DFT results

the reaction Ru(CH3C(O)CHC(CH2)O)(acac)2* → Ru(acac)2* + CH3C(O)CHC(CH2)O* on Ru(10-11), acac: acetylacetonate by rev-vdW-DF2 (remark: this method missed its lab check; close to its periodic image, so may depend on the cell's size) => intrinsic activation energy of the surface step, from the adsorbed reactant 1.10 eV